Simulation summary

Fe6CoSi in R-3m, elements: metals by DFT (r2SCAN) → formation energy of the most stable exchange antisite pair 0.01 eV
Ti2MnFe3 in P63/mmc by DFT (r2SCAN) → formation energy of the most stable exchange antisite pair 0.06 eV
VMnFe4Si2 in P4/mmm, elements: metals by DFT (r2SCAN) → formation energy of the most stable exchange antisite pair -0.14 eV
Hg2Si2Sb3P in C2 by r2SCAN+rVV10 → formation energy of the most stable exchange antisite pair 0.64 eV
dysprosium oxymolybdate in C2/c by hybrid DFT (HSE06) → formation energy of the most stable exchange antisite pair 2.70 eV
Sb2Te2S in R-3m, elements: metals by r2SCAN+rVV10 → formation energy of the most stable exchange antisite pair 1.08 eV
NiBe3 in I4/mmm by DFT (r2SCAN) → formation energy of the most stable exchange antisite pair 1.02 eV
MnRuAs4 in P21212, elements: metals by DFT (r2SCAN) → formation energy of the most stable exchange antisite pair -0.06 eV
FeCoB in Ima2, elements: metals by DFT (r2SCAN) → formation energy of the most stable exchange antisite pair 0.07 eV
Fe3GaAl2 in P63/mmc by DFT (r2SCAN) → formation energy of the most stable exchange antisite pair 0.39 eV
Fe3Rh4Ge in P4/mmm by DFT (r2SCAN) → formation energy of the most stable exchange antisite pair 0.05 eV
Sc3Cu3Sb4 in I-43d, elements: metals by DFT (r2SCAN) (remark: another defect is cheaper) → formation energy of the most stable exchange antisite pair 3.60 eV